Calculated properties

## V<sub>3</sub>W in Fm-3m, no. 225
r2SCAN+SOC results
density of states within about 0.2 eV of the Fermi energy: 1.367 states/eV per atom
⟨v<sub>F</sub>⟩: 4.245 10⁵ m/s

## LiCrBr<sub>4</sub> in P2/m, no. 10, two-dimensional (2D) nanosheet, number of layers: 1
LDA+U results
CBM depth below vacuum: 5.69 eV

## ZrMo2O8 in C2/m
GW (G0W0 from r2SCAN) results
theoretical E<sub>g</sub>: 4.59 eV

## ordered BaSi<sub>0.25</sub>Ge<sub>1.75</sub> in R3, no. 146
HSE06 hybrid DFT results
crystallographic density D<sub>x</sub>: 5.471 g/cc
average nearest-neighbour interatomic distance: 2.808 Å
unit-cell parameter a: 9.750 Å
length of lattice vector c: 12.01 Å
Si–neighbour distance averaged over the 3 closest atoms: 2.474 Å
Ge–neighbour distance averaged over the 3 closest atoms: 2.548 Å

## AlSCl, neutral Al vacancy defect in a sheet, 36-site supercell
HSE06 hybrid DFT results
remark: doubtful
total spin moment per cell: 3 μB

## Mg7Sn in I4/mmm, (100) surface, 6.7 Å film
optB88-vdW results
density of states within about 0.2 eV of the Fermi energy: 0.511 states/eV per atom

## rocksalt cadmium oxide, (001)-oriented surface, 21.2-Å-thick slab
PBEsol+SOC results
density of states within about 0.2 eV of the Fermi energy: 0.229 states/eV per atom

## zirconium tetrafluoride in P2<sub>1</sub>/c, no. 14, (001)-oriented surface, 11.5-Å-thick slab
r2SCAN meta-GGA results
theoretical E<sub>g</sub>: 5.49 eV

## IrAsTe in Pmn21, neutral As vacancy, 24-atom cell, from the pure elements
HSE06 hybrid DFT results
remark: doubtful: it includes the strain energy of another functional's geometry
formation energy: 4.00 eV

## Nb<sub>4</sub>Mo in I4/m, no. 87, (101)-oriented surface, 8.8-Å-thick slab
HISS results
theoretical E<sub>g</sub>: 0.00 eV

## ZrV<sub>2</sub>Ga<sub>4</sub> in I4/mmm, no. 139, (101)-oriented surface, 12.0-Å-thick slab
OFR2 results
remark: doubtful: it includes the strain energy of another functional's geometry
γ<sub>surf</sub>: 1.64 J m-2

## ScBiSe3 in P21/m, (010) surface, 3.9 Å film
HSE06 hybrid DFT results
CBM depth below vacuum: 3.75 eV

## ZrNi<sub>2</sub>Sn in Fm-3m, no. 225, (110)-oriented surface, 11.0-Å-thick slab
HSE06 hybrid DFT results
theoretical E<sub>g</sub>: 0.00 eV
experimental value: bulk ZrNi2Sn (Heusler, Fm-3m): band gap 0 eV (a metal, no gap)

## MoNiAu<sub>2</sub> in P4mm, no. 99, (110)-oriented surface, 3.9-Å-thick slab
r2SCAN meta-GGA results
average nearest-neighbour interatomic distance: 2.550 Å
film thickness (nucleus to nucleus): 2.187 Å
separation of the closest pair of atoms: 2.403 Å

## beta-SrCN2 in R-3m, (10-10) surface, 6.8 Å film
DFT-LDA results
CBM depth below vacuum: 3.46 eV

## ZIS in P6<sub>3</sub>mc, no. 186, two-dimensional (2D) nanosheet, 2-layer stack
HSE06 hybrid DFT results
remark: doubtful: the k-points may have missed a band edge, or a crossing of bands
CBM depth below vacuum: 7.06 eV

## AgCd<sub>2</sub>GaSe<sub>4</sub> in I-42m, no. 121, (100)-oriented surface, 9.0-Å-thick slab
HISS results
remark: doubtful: it includes the strain energy of another functional's geometry
γ<sub>surf</sub>: 0.58 J m-2

## Ag<sub>2</sub>RuBr<sub>6</sub> in R-3, no. 148
DFT-LDA results
max. atomic spin moment m<sub>s</sub>: 1.176 μB

## TiPtCuAl in F-43m, no. 216, (110)-oriented surface, 8.6-Å-thick slab
PET-OMat-S (machine-learned potential) results
γ<sub>surf</sub>: 1.60 J m-2

## MgCuSb in Cmc21, Sn substituting for Sb, 1 in 8
DFT (PBEsol) results
substitution energy E<sub>sub</sub>: 0.13 eV

## Sc<sub>2</sub>Ir<sub>3</sub>Zn in P-3m1, no. 164
EV93 results
density of states within about 0.2 eV of the Fermi energy: 0.319 states/eV per atom

## Ba2LaRuO6 in P-1, Rb substituting for Ba, 1 in 6
r2SCAN+rVV10 results
remark: not the ground state; doubtful: it includes the strain energy of another functional's geometry
substitution energy E<sub>sub</sub>: 3.84 eV

## La<sub>3</sub>GeSe<sub>2</sub> in Immm, no. 71, neutral native Se interstitial, supercell size: 30 atoms, reference: pure elements
rev-vdW-DF2 results
remark: doubtful: it includes the strain energy of another functional's geometry
formation energy: 0.63 eV

## CaMnF6 in C2/m, (100) surface, 11.7 Å film
HSE06 hybrid DFT results
IP: 10.56 eV

## theta-aluminum oxide, (100)-oriented surface, 5.7-Å-thick slab
HSE06@PBE results
IP: 8.33 eV

## CsCl-type rhodium aluminide, Ru incorporated on the Al sublattice, doped with 12.5% ruthenium
DFT (PBEsol) results
density of states within about 0.4 eV of the Fermi energy: 0.649 states/eV per atom
electron spin polarization in an energy window around E<sub>F</sub>: -12.90 %
max. atomic spin moment m<sub>s</sub>: 0.883 μB

## Pb4Cd2Se5Te in P-3m1, neutral Pb vacancy (site 2 of 2), 36-atom cell, from the pure elements
r2SCAN meta-GGA results
formation energy: 2.18 eV

## PbB<sub>2</sub>Se<sub>4</sub> in I422, no. 97, (100)-oriented surface, 14.8-Å-thick slab
r2SCAN+rVV10 results
CBM depth below vacuum: 3.80 eV

## PdAu6Sn in P-6m2, neutral Au vacancy (site 2 of 2), 24-atom cell, from the pure elements
HSE06 hybrid DFT results
remark: doubtful: it includes the strain energy of another functional's geometry
formation energy: 0.54 eV

## KCu2BiCl6 in P-1, neutral Ar interstitial, 30-atom cell, from the pure elements
r2SCAN meta-GGA results
formation energy: 0.55 eV

## ordered Sn<sub>0.25</sub>Si<sub>0.25</sub>Ge<sub>0.5</sub> in P3m1, no. 156, neutral Ge-on-Si antisite (next to 1 Ge and 3 Sn), supercell size: 32 atoms, reference: pure elements
MACE-MPA-0 (machine-learned potential) results
formation energy: -0.18 eV

## CsBr<sub>2</sub> in I4/mmm, no. 139, (110)-oriented surface, 13.8-Å-thick slab
r2SCAN meta-GGA results
γ<sub>surf</sub>: 0.09 J m-2